Computed values

* ZrMn$_{2}$O$_{6}$ (#162), under an applied pressure of 2.5 GPa: r2SCAN+rVV10 (remark: not the ground state) max. atomic spin moment m$_{s}$ 2.593 μB
* ordered Na$_{2}$Se$_{0.75}$S$_{0.25}$ (#221): DFT (PBEsol) average ε$_{∞}$ 3.868, lattice thermal conductivity (κ$_{xx}$ + κ$_{yy}$ + κ$_{zz}$)/3 at 300 K 3.267 W/(m·K), average lattice thermal conductivity of the isotopically pure crystal at 300 K 3.292 W/(m·K), n$_{avg}$ (long-wavelength limit, mean over directions) 1.967, optical birefringence (extraordinary minus ordinary) 0.000
* W$_{2}$AgRh (#25): PET-OMat-S (machine-learned potential) mean atomic volume 15.6 Å^3/atom
* WVTe$_{4}$ (#187): r2SCAN+rVV10 mean atomic volume 25.9 Å^3/atom
* BaSrLa$_{2}$Se$_{6}$ (#8): r2SCAN meta-GGA (remark: without LO-TO splitting) highest optical phonon frequency at Γ 208 cm^-1
* Fr$_{3}$AtI$_{2}$Br$_{3}$Cl$_{3}$ (#8): PET-MAD-S 1.6 (machine-learned potential) bulk elastic modulus 16 GPa
* LiBaSrCuO$_{4}$ (#47): DFT (PBEsol) bulk elastic modulus 95 GPa
* SrLa3Zn2 (P4/mmm): PET-OMAD-S (machine-learned potential) (remark: without LO-TO splitting) highest optical phonon frequency at Γ 132 cm^-1
* Mg6ZnAl (Pm-3): DFT (PBEsol) calculated E$_{g}$ 0.00 eV
* Hf$_{3}$In$_{2}$Al (#123): rMS-RPBEl electronic DOS in a window of about ±0.2 eV centered on the Fermi energy 0.661 states/eV per atom
* ilmenite-type MgSnO3 (R-3): SevenNet-l3i5 (machine-learned potential) (remark: without LO-TO splitting) highest optical phonon frequency at Γ 607 cm^-1
* Mg$_{2}$BeZnS$_{4}$ (#160), in the Mg$_{2}$BeCdS$_{4}$ lattice: r2SCAN0 calculated E$_{g}$ 4.80 eV